DFT results

- CeCuGeH (space group P-3m1): DFT (PBE) K_0 89 GPa
- ordered In0.5Al0.5Sb (space group Cm), uniaxial [010] strain of +1%: DFT (PBEsol) longest Sb bond length in the first coordination shell 3.076 Å, mean transverse normal strain -0.416 %